First-principles data

Pt-Au compound PtAu (Pmma) by DFT (PBEsol) => volume 16.0 Å3/atom